DFT (PBE) predicts that Au3CuSn4 (space group P-3m1) has a density of states within about 0.2 eV of the Fermi energy of 0.345 states/eV per atom.
RPBE predicts that Cd2NF (space group R-3m) (+1.5% uniaxial strain along [0001]) has a density of states within about 0.2 eV of the Fermi energy of 0.132 states/eV per atom, a strain energy per atom of 0.709 meV per atom and a uniaxial stress (tension positive) of 1.108 GPa.
LAK predicts that TiNbSi2 (space group Cmmm) (-2.4% biaxial strain in the (001) plane) has a density of states within about 0.2 eV of the Fermi energy of 0.458 states/eV per atom, a strain energy per atom of 13.27 meV per atom and an average of the two in-plane principal stresses (tension taken as positive) of -5.233 GPa.
DFT (r2SCAN) gives A15 triniobium aluminide (space group Pm-3n) a density of states within about 0.2 eV of the Fermi energy of 1.482 states/eV per atom.
optB88-vdW predicts that NiCu2Al (space group P2/m) (+3.6% biaxial strain in the (010) plane, other dimensions held) has a density of states within about 0.2 eV of the Fermi energy of 0.452 states/eV per atom, a mean Fermi speed of 5.318 10⁵ m/s, a strain energy per atom of 28.64 meV per atom and an average of the two in-plane principal stresses (tension taken as positive) of 9.686 GPa.
DFT (r2SCAN) gives CoPd3Ni2Si3 (space group I-4m2) a density of states within about 0.2 eV of the Fermi energy of 0.629 states/eV per atom.
DFT (PBE) predicts that ZrSi3C2Ge2 (space group P3m1) has a density of states within about 0.2 eV of the Fermi energy of 0.300 states/eV per atom.
DFT (PBEsol) predicts that VPtTe4 (space group P2/m) (at 2 GPa) has a density of states within about 0.2 eV of the Fermi energy of 0.584 states/eV per atom, a spin polarisation of the electronic states near the Fermi level of 45.34 % and a maximum spin magnetic moment on a single atom of 1.476 μB.